| formula | system | functional | remark | trap energy ET − EV for the +1/0 transition, with EV of 4H-SiC [eV] | trap energy ET − EV for the 0/-1 transition, with EV of 4H-SiC [eV] |
|---|---|---|---|---|---|
| interstitial H near the interface of SiO2 on 4H-SiC(1-100) | 2.0 Å into the 4H-SiC from interface 1, bonded to 1 C + 1 Si at charge +1, bonded to 1 C at charge -1 | r2SCAN | one site in one model; a metastable level in HSE06; the same calculation in HSE06 missed its lab check | 1.42 | 1.18 |